DFT results

| crystal | symmetry | system | theory | remark | result |
|---|---|---|---|---|---|
| Ag2Co2TiSe6 | P-31m | - | HSE06 | - | computed energy gap 0.73 eV |
| Ba2Cu2Cd2O5 | C2/m | - | SevenNet-0 (machine-learned potential) | - | atomic volume 16.0 Å^3/atom |
| CsAuS2O8 | P-1 | - | PBEsol | doubtful | directionally averaged hole effective mass (harmonic mean) 2.890 m0 |
| Pt2In | P63/mmc | biaxially strained by -2% in the (0001) plane | PBEsol | - | near-Fermi-level density of states (DOS, window half-width ≈ 0.2 eV) 0.267 states/eV per atom; energy relative to the unstrained structure 19.04 meV/atom; avg. in-plane stress (+ = tension) -9.509 GPa |